{"compound": "hexagonal aluminum nitride", "space_group": "P63mc", "system": "Al primary knock-on atom (PKA), wurtzite-type, 192-atom supercell at 0 K, one trajectory with recoil energy 20.6 eV, recoil atom 4-fold coordinated by N, moving toward one bonding partner ~3° off their bond axis, 3° from head-on with a bonding partner, polar angle 108° from c, N atom 1.9 Å along the launch line and 0.1 Å off it", "method": "RPBE on r2SCAN geometries", "remark": "not checked against measurements", "stored energy of the relaxed damage [eV]": 8.24}
{"compound": "WS2", "system": "recoiling S atom, 2H polytype, bonded to 3 W, 150-atom cell at 0 K, at r2SCAN+rVV10's lattice, kicked about 3° off the line of one of its bonds, towards that neighbour, 3° from pointing at a bonded neighbour, 47° from the c axis, on a line that passes 0.1 Å from the W atom 2.4 Å ahead", "method": "r2SCAN molecular dynamics", "remark": "not checked against measurements", "total formation energy of the relaxed defects left by a recoil of 17.2 eV [eV]": 6.59}
{"compound": "cubic germanium", "space_group": "Fd-3m", "system": "Ge primary knock-on atom (PKA), 4-fold coordinated by Ge, 144 atoms in the cell, 0 K, knock-on direction ≈3° from [100] and 52° from an outward bond vector, Ge atom 1.5 Å ahead and 1.9 Å off that line, one run with recoil energy 17.2 eV", "method": "RPBE on r2SCAN geometries", "remark": "not checked against measurements", "stored energy of the relaxed damage [eV]": 4.67}
{"compound": "disilicon dinitride oxide", "system": "O primary knock-on atom (PKA), sinoite-type, a > b > c, coordinated by 2 Si, 200-atom cell, T = 0 K, initial velocity along [0.31 -1 -0.4], 80° from a bond vector toward a neighbor, aimed to miss the N atom 4.1 Å ahead by 0.8 Å, one run at a recoil energy of 13.1 eV", "method": "PBEsol on r2SCAN geometries", "remark": "not checked against measurements", "stored energy of the relaxed damage [eV]": 6.77}